Computed values

## NbN (P-6m2), Fe on N's site
RPBE on r²SCAN geometries results
remark: not checked against measurements
solution energy of Fe relative to bulk Fe and N2: 7.57 eV

## an extra Rh atom in amorphous GeO2, charge +2, Fermi level at mid-gap, mean over cells' lowest sites
PBEsol on r²SCAN geometries results
remark: not checked against measurements; a learned potential made the glass
solution energy relative to bulk Rh: 2.73 eV
solution energy relative to a free Rh atom: -3.94 eV

## hafnium carbide (#225), Sc at the Hf position (ScHf)
optB86b-vdW on r²SCAN geometries results
remark: not checked against measurements
dissolution energy of Sc with elemental bulk Sc and Hf as reference states: 0.98 eV

## W_i in amorphous Si3N4, defect charge +1, EF at mid-gap, mean over cells (lowest-energy site in each)
r²SCAN+rVV10 on r²SCAN geometries results
remark: not checked against measurements; a learned potential made the glass; the guest binds to a flaw of the glass in some cells; the glass settled further in some cells
solution energy relative to bulk W: 3.44 eV
solution energy relative to a free W atom: -4.92 eV

## an extra Mg atom in amorphous NbN, relaxed from the largest voids, mean over sites
RPBE on r²SCAN geometries results
remark: not checked against measurements; a learned potential made the glass; an estimate, as the glass settled further at some sites; the glass settled further at some sites
solution energy relative to bulk Mg: 0.28 eV

## trimolybdenum silicide (#223), Y at the Si position (YSi)
optB86b-vdW on r²SCAN geometries results
remark: not checked against measurements
dissolution energy of Y with elemental bulk Y and Si as reference states: 4.10 eV

## an extra Ti atom in organosilicate glass (SiCOH) with CH2 as a quarter of its bridges, charge +2, Fermi level at mid-gap, mean over cells' lowest sites
r²SCAN+rVV10 on r²SCAN geometries results
remark: not checked against measurements; the glass is a bond-switching model
solution energy relative to bulk Ti: 2.45 eV
solution energy relative to a free Ti atom: -2.42 eV

## molybdenum disilicide (#139), Cl bound to the Mo vacancy, Cl adjacent to 5 Si, relative to the defect-free crystal and gas-phase Cl2, pure Mo as reservoir for the removed Mo
PBEsol on rescaled r²SCAN geometries results
remark: not checked against measurements; vacancy energies converge slowly with the cell's size in this crystal
dissolution energy neglecting zero-point vibrations: 5.88 eV
ΔE_sol (with r2SCAN ZPE correction): 5.91 eV